Within PBEsol+U+SOC, the (100) surface of PrRh2Si2 (I4/mmm) (4.0 Å film) is found to have a work function of 4.12 eV.